First-principles data

r²SCAN predicts that a substitutional As impurity at the Ge site (AsGe) in kesterite Cu2ZnGeS4 in I-4, tetragonal (1 in 4) has a lattice constant a of 5.330 Å, a lattice constant c of 10.55 Å, a mean distance from the doped site to its 4 nearest neighbours of 2.376 Å and a change in volume per atom of 1.110 %.